Within r2SCAN+rVV10, KAuPaTe₃ (Cmcm, No. 63) is found to have a field gradient Vzz (K) of -0.114 ×10²¹ V/m², a field gradient's asymmetry (K) of 0.89, a quadrupole coupling size (K) of 0.166 MHz and a highest NQR line (K) of 0.093 MHz.

Within r²SCAN, ordered Ta₀.₅Nb₀.₅NiB (Amm2, No. 38) is found to have a field gradient Vzz (Ta) of -5.12 ×10²¹ V/m², a field gradient's asymmetry (Ta) of 0.68, a quadrupole coupling size (Ta) of 392 MHz, a highest NQR line (Ta) of 80.0 MHz, a field gradient Vzz (Nb) of -2.50 ×10²¹ V/m² and a field gradient's asymmetry (Nb) of 0.00.

C₁₇H₁₂ClNO (P-1, No. 2) was studied in r2SCAN+rVV10, where its volume equals 10.0 Å³/atom.

La2Pd5Zn (I4mm) was studied in r²SCAN, where its states at the Fermi level equals 0.59 per eV per atom.